Computed values

Ag3InAl2Te6 (I-4, No. 82) by HSE06+D3 => computed smallest valence-to-conduction band separation at the same k-point 1.84 eV, bandgap calculated with spin–orbit coupling (SOC) 1.63 eV, ρ_calc 5.76 g/cc, energy above the convex hull of competing phases 1 meV per atom
Li3AsO4 (Pmn21) by PBE0 => magnetic moment 0.00 μ_B/atom
Sc2RuGeSi (C2/m, No. 12) by r2SCAN+rVV10 => volume per atom 17.3 Å³/atom
Zn2InPN4 (Pc) by r2SCAN+rVV10 => bulk elastic modulus 180 GPa
MoAs2O7 (P21/c) by r2SCAN+D4 => G 18 GPa, Young's modulus 44 GPa
Sr4MoO6 (R-3c, No. 167), compare: mixture by LDA => volume V calculated within the local density approximation (LDA) 14.23 Å³/atom, energy of formation ΔEf (DFT-LDA) -2.883 eV/atom, maximum local magnetic moment (LDA) 0.74 Bohr magnetons
CuHg2AlTe4 (Pmn21, No. 31) by r2SCAN => G 19 GPa, Young's modulus 49 GPa
Cu3Sn4 (C2/m, No. 12) by r2SCAN+rVV10 => ρ_calc 8.15 g/cc, energy above the convex hull of competing phases 59 meV per atom, crystal binding energy relative to isolated atoms 3.71 eV/atom, N(EF) 0.33 per eV per atom
Gd2Tl3Sn3 (Pmmm, No. 47) by r2SCAN => enthalpy of formation -0.38 eV/atom
Ti3Mo3B4 (Amm2, No. 38), (001) surface plane by r2SCAN => surface energy γ 3.37 J m⁻²
In2VO5 (Pna21, No. 33) by r2SCAN+U => bulk elastic modulus 185 GPa
Cu3SiO4 (I-42m, No. 121) by r2SCAN+U+rVV10 => ρ_calc 5.36 g/cc, energy above the convex hull of competing phases 96 meV per atom
Mg3CdS4 (P-43m, No. 215), Pt_Mg center by the study of a defect in HSE06 (with r2SCAN's lattice and size correction) => donor level below the CBM (HSE06) 2.51 eV, HSE06 defect acceptor level above the VBM 2.40 eV, HSE06 ionization energy of the deepest defect level, measured from the nearer band edge 1.38 eV
ZrMoGe (Pnma, No. 62) by r2SCAN+rVV10 => volume per atom 17.3 Å³/atom
Ti2TaTl (P4/mmm, No. 123), (001) surface plane by r2SCAN => non-dissociative H2O adsorption energy with the r2SCAN functional -0.83 eV
Ti(CO3)2 (titanium(IV) carbonate) (P21/c, No. 14) by r2SCAN => bulk elastic modulus 37 GPa
InSbS4 (I-4, No. 82) by r2SCAN => optical dielectric constant calculated with r2SCAN 5.46
KPtSb2 (Cmcm) by r2SCAN+rVV10 => enthalpy of formation -0.48 eV/atom
In2SnSe4 (C2/m) by r2SCAN+rVV10 => enthalpy of formation -0.58 eV/atom
Ni2TiSi (P63/mmc, No. 194), (0001) surface plane by the study of a molecule's splitting in DFT (r2SCAN, on a path from the gas that only a learned potential relaxed) (remark: on the Ti side of (0001)) => activation barrier Ea for dissociative adsorption of H2S(g) calculated with the r2SCAN functional 0.00 eV
MgAl2GeN4 (I-42m, No. 121), Li_i center by the study of a defect (r2SCAN, against HSE06's band edges) => ΔHf of the defect at EF = E_VBM + Eg/2 in its most favorable growth limit 0.87 eV, midgap interstitial formation energy E_form relative to the elemental phase 0.29 eV
Zr2CoP (P21/m) by r2SCAN+rVV10 => ρ_calc 6.83 g/cc, energy above the convex hull of competing phases 12 meV per atom, crystal binding energy relative to isolated atoms 6.10 eV/atom, N(EF) 0.67 per eV per atom
Zr3CuS (Cmcm, No. 63), (110) surface plane by r2SCAN => work function Φ 3.32 eV
Ca6ZrS8 (Fm-3m, No. 225) by HSE06 => computed smallest valence-to-conduction band separation at the same k-point 3.07 eV
La5Si3 (P63/mcm, No. 193), (10-10) surface plane by r2SCAN => surface energy γ 0.90 J m⁻²
Na3AlP2 (Ibam, No. 72) by HSE06 => computed smallest valence-to-conduction band separation at the same k-point 2.41 eV
Sn2SiSe6 (Ibam, No. 72), (011) surface plane by band alignment in G0W0 (on r2SCAN's bands) (remark: the crystal distorts in a learned potential) => quasiparticle ionisation energy (IE) from G_0W_0 6.94 eV, electron affinity χ at the G_0W_0 level 4.66 eV, G0W0 hole injection barrier from rutile TiO2 -1.24 eV, G_0W_0 min(CBO, VBO) vs. rutile TiO2 -1.24 eV, CBO vs rutile TiO2 (G0W0, most stable facet) 0.13 eV
AlTaO4 (aluminium tantalate) (C2/m, No. 12), (001) surface plane by r2SCAN+rVV10 => surface energy γ 1.11 J m⁻²
Ce3In (Pm-3m, No. 221) by r2SCAN+rVV10 => enthalpy of formation -0.31 eV/atom
Li2Cd3Cl8 (C2/m) by r2SCAN+rVV10 => bulk elastic modulus 31 GPa
antiperovskite Mg3AsN (Pm-3m, No. 221) by r2SCAN => G 80 GPa, Young's modulus 188 GPa
InO(OH) (indium oxyhydroxide) (Pmn21, No. 31) by r2SCAN => enthalpy of formation -1.57 eV/atom